First-principles data

Calculations on orthorhombic SrNi$_5$P$_3$ in No. 63 with r²SCAN yield a magnetization M of 0.00 Bohr magnetons per atom.
Calculations on CrWN2 in R-3m with r²SCAN yield a magnetization M of 0.07 Bohr magnetons per atom.
Calculations on triclinic C$_6$H$_4$N$_6$Se$_2$ in No. 2 with r²SCAN+D4 yield a magnetization M of 0.00 Bohr magnetons per atom.
Calculations on rhombohedral CuFeRu$_2$O$_6$ in No. 146 with r²SCAN+U yield a magnetization M of 0.10 Bohr magnetons per atom.
With r²SCAN, we obtain for orthorhombic RbKAg$_2$(NO$_3$)$_2$F$_2$ in No. 44 a magnetization M of 0.00 Bohr magnetons per atom.
Calculations on tetragonal CsMnCdBi$_2$ in No. 131 with r²SCAN yield a magnetization M of 0.80 Bohr magnetons per atom.
With r²SCAN+rVV10, we obtain for monoclinic Ag$_2$CoGe$_2$Te$_5$ in No. 14 (remark: the magnetic order is undecided) a magnetization M of 0.10 Bohr magnetons per atom.
With r²SCAN, we obtain for ZrTiCr2Ge2 in I4mm a magnetization M of 0.00 Bohr magnetons per atom.
Calculations on BaHfSnTe5 in P-1 with r²SCAN yield a magnetization M of 0.00 Bohr magnetons per atom.
With r²SCAN+rVV10, we obtain for rhombohedral Y$_2$SbTeCl in No. 160 a magnetization M of 0.00 Bohr magnetons per atom.
With r²SCAN+U, we obtain for orthorhombic Mn$_2$SiTeF$_6$ in No. 43 a magnetization M of 0.00 Bohr magnetons per atom.
With r²SCAN+rVV10, we obtain for Bi2O2(SO3) in P-1 a magnetization M of 0.00 Bohr magnetons per atom.
With r²SCAN+rVV10, we obtain for trigonal Au$_2$HfS$_3$ in No. 164 a magnetization M of 0.00 Bohr magnetons per atom.
Calculations on orthorhombic ReFeNi$_2$ in No. 51 with r²SCAN yield a magnetization M of 0.60 Bohr magnetons per atom.
With r²SCAN, we obtain for tetragonal Nb$_2$Mn in No. 140 a magnetization M of 0.48 Bohr magnetons per atom.
With r²SCAN, we obtain for tetragonal Ba$_2$Mg$_3$O$_5$ in No. 129 a magnetization M of 0.00 Bohr magnetons per atom.